Simulation summary

Q: What does hybrid DFT (HSE06) give for nitrogen vacancy near the Si$_{3}$N$_{4}$/Si(111) interface (within a-Si$_{3}$N$_{4}$, 5.4 Å beyond interface 1, first shell of 3 Si) (remark: one site in one model)?
A: The net spin polarization N↑ − N↓ in charge state 0 is 1 μB, the d$_{min}$(Si–Si) across the vacancy, q = 0 is 2.45 angstrom and the largest Hirshfeld atomic magnetic moment, on Si, in charge state 0 is 0.52 μB.

Task: estimate the hybrid DFT (HSE06) result for In substituting for Si near the a-SiO$_{2}$/a-InGaZnO$_{4}$ interface (within a-SiO$_{2}$, 0.3 Å beyond interface 2, first shell of 4 O) (remark: one site in one model).
Answer: net spin polarization N↑ − N↓ in charge state +1 0.00 μB, distance from the In atom to its nearest bonded neighbor, O, in the +1 charge state 1.935 angstrom and intrinsic atomic orbital (IAO) partial charge of In in charge state +1 1.31 e

Q: What does hybrid DFT (HSE06) give for Al on S's site in free-standing monolayer 1T-HfS2 (remark: such sites, shapes and spins missed their lab check)?
A: The μ$_{spin}$, net, at charge +2 is 1 μB, the nearest-neighbour Al–S distance in charge state +2 is 2.47 angstrom, the vertical height of Al above the outermost atomic layer of the monolayer, charge state +2 is 0.72 angstrom, the Bader (QTAIM) charge of the Al atom, q = +2 is 0.68 e, the μ$_{spin}$, net, at charge +1 is 0.0 μB and the nearest-neighbour Al–S distance in charge state +1 is 2.54 angstrom.

Task: estimate the HSE06-D3(BJ) on r2SCAN+rVV10 geometries result for an isolated F atom on unsupported monolayer WSe$_{2}$ (1H phase) with one upper-surface Se vacancy (where it lands from above).
Answer: total magnetization 1 μB and computed Γ-point band gap (80-atom sheet supercell) 1.50 eV

Q: What does hybrid DFT (HSE06) give for an In vacancy with added H near the interface of amorphous HfO2 on amorphous In2O3 (0.8 Å into the amorphous In2O3 from interface 1) (remark: one site in one model)?
A: The net spin polarization N↑ − N↓ in charge state -1 is 1 μB, the distance from the H atom to its nearest bonded neighbor, O, in the -1 charge state is 0.969 angstrom, the intrinsic atomic orbital (IAO) partial charge of H in charge state -1 is 0.40 e and the largest Hirshfeld atomic magnetic moment, on O, in charge state -1 is 0.72 μB.

Task: estimate the DFT (r2SCAN) result for an extra Ge atom in silicon-rich hydrogenated amorphous silicon nitride (SiN:H) with 13% H (charge +1, mean over cells' lowest sites) (remark: the glass is a bond-switching model; an electronic state is unsure).
Answer: total magnetisation 1 μB

Q: What does hybrid DFT (HSE06) give for V_N near the SiO$_{2}$/Al$_{0.25}$Ga$_{0.75}$N interface on the polar faces of Al$_{0.25}$Ga$_{0.75}$N (0.7 Å into the Al0.25Ga0.75N from interface 2, the N face, (000-1), of Al0.25Ga0.75N against SiO2, at a site bonded to 1 Al + 2 Ga + 1 Si) (remark: one site in one model; the defect moves or rebonds away from this site)?
A: The net spin polarization N↑ − N↓ in charge state 0 is 1 μB, the shortest Al-Ga internuclear distance across the vacancy with the defect in charge state 0 is 3.21 angstrom and the largest Hirshfeld atomic magnetic moment, on Si, in charge state 0 is 0.56 μB.

Q: What does hybrid DFT (HSE06) give for interstitial O near the interface of amorphous Al2O3 on amorphous SiO2 (0.9 Å into the amorphous Al2O3 from interface 2, bonded to 4 Al at charge +2, bonded to 4 Al at charge -2) (remark: one site in one model; the defect moves or rebonds away from this site)?
A: The net spin polarization N↑ − N↓ in charge state -2 is 0.00 μB, the distance from the O atom to its nearest bonded neighbor, Al, in the -2 charge state is 1.759 angstrom and the intrinsic atomic orbital (IAO) partial charge of O in charge state -2 is -0.90 e.

Task: estimate the r2SCAN+rVV10 result for a single Si atom on free-standing nanoporous graphene (one hexagon of six C atoms removed, 6 pore-edge atoms substituted by O) (at its deepest site) (remark: bonds of the sheet break open).
Answer: total magnetization 0.00 μB

Task: estimate the hybrid DFT (HSE06) result for P replacing one Si atom near the interface of the HfO$_{2}$/Si(001) stack after H addition (depth 0.4 Å in the Si, upper (001) face against HfO$_{2}$, interface 1) (remark: one site in one model; the passivant doesn't stay bonded at the defect).
Answer: net spin polarization N↑ − N↓ in charge state +1 1 μB and largest Hirshfeld atomic magnetic moment, on P, in charge state +1 0.14 μB

Q: What does hybrid DFT (HSE06) give for a near-interface H interstitial at Al$_{2}$O$_{3}$ on In$_{0.5}$Ga$_{0.5}$As(110) (8.0 Å into the In0.5Ga0.5As from interface 2, the lower (110) face of In0.5Ga0.5As against Al2O3, bonded to 1 As at charge +1, bonded to 1 Ga at charge -1) (remark: one site in one model)?
A: The net spin polarization N↑ − N↓ in charge state +1 is 0.00 μB, the distance from the H atom to its nearest bonded neighbor, As, in the +1 charge state is 1.532 angstrom and the intrinsic atomic orbital (IAO) partial charge of H in charge state +1 is -0.04 e.

Task: estimate the hybrid DFT (HSE06) result for N substituting for O near the a-HfO$_{2}$/a-InGaZn$_{4}$O$_{7}$ interface (0.8 Å from interface 2 in a-InGaZn$_{4}$O$_{7}$, coordinated by 1 Hf, 1 In and 2 Zn) (remark: one site in one model).
Answer: net spin polarization N↑ − N↓ in charge state +3 0.00 μB, distance from the N atom to its nearest bonded neighbor, O, in the +3 charge state 1.412 angstrom and intrinsic atomic orbital (IAO) partial charge of N in charge state +3 -0.25 e

Task: estimate the hybrid DFT (HSE06) result for interstitial O near the interfaces of the HfO$_{2}$/SiO$_{2}$ stack on Si(110) (4.0 Å into the amorphous HfO2 from interface 3, the second interface of SiO2 with HfO2, bonded to 2 Hf + 1 O at charge 0, bonded to 3 Hf at charge -2) (remark: one site in one model; the defect moves or rebonds away from this site; its depth differs with its charge).
Answer: net spin polarization N↑ − N↓ in charge state -2 0.00 μB, distance from the O atom to its nearest bonded neighbor, Hf, in the -2 charge state 2.030 angstrom and intrinsic atomic orbital (IAO) partial charge of O in charge state -2 -0.80 e

Q: What does HSE06-D3(BJ) on r2SCAN+rVV10 geometries give for free-standing graphene with a single C vacancy whose 3 rim atoms are replaced by N (sheet cell of 71 atoms, periodically repeated)?
A: The total magnetization is 1 μB.

Q: What does hybrid DFT (HSE06) give for interstitial H near the interface of nitrided SiO2 on Si(110) (0.5 Å into the amorphous SiO2 from interface 1, bonded to 1 N at charge +1, bonded to 1 Si at charge -1) (remark: one site in one model)?
A: The net spin polarization N↑ − N↓ in charge state -1 is 0.00 μB, the distance from the H atom to its nearest bonded neighbor, Si, in the -1 charge state is 1.511 angstrom and the intrinsic atomic orbital (IAO) partial charge of H in charge state -1 is -0.19 e.

Task: estimate the hybrid DFT (HSE06) result for an O vacancy with added H near the interface of amorphous ZrO2 on amorphous Al2O3 (1.9 Å into the amorphous Al2O3 from interface 1) (remark: one site in one model; the passivant doesn't stay bonded at the defect).
Answer: net spin polarization N↑ − N↓ in charge state +2 1 μB, distance from the H atom to its nearest bonded neighbor, O, in the +2 charge state 0.977 angstrom, intrinsic atomic orbital (IAO) partial charge of H in charge state +2 0.41 e and largest Hirshfeld atomic magnetic moment, on Al, in charge state +2 0.35 μB